HSE06 on r2SCAN geometries gives an O atom (bonded to 1 Ga and 3 Zn; 2.26 Å from the defect) at an O vacancy holding two H (charge +2; as one H on metal and a hydroxyl; the missing O was bonded to 3 In and 1 Zn; nearest metals In at 2.0 Å, In at 2.3 Å, In at 2.4 Å, Zn at 2.4 Å and Zn at 3.0 Å) in amorphous InGaZnO<sub>4</sub> (remark: such values missed their lab check; a learned potential made the glass) an oxygen-17 quadrupolar coupling C_Q of -2.73 MHz. LAK on r2SCAN geometries gives an O atom (bonded to 4 In; 3.88 Å from the defect) at an O vacancy (charge 0; the missing O was bonded to 3 In and 1 Zn; nearest metals Zn at 1.7 Å, In at 2.1 Å, In at 2.1 Å, In at 2.6 Å and In at 3.5 Å) in amorphous 2:1:1 indium-gallium-zinc oxide (remark: such values missed their lab check; a learned potential made the glass) an oxygen-17 quadrupolar coupling C_Q of 1.98 MHz.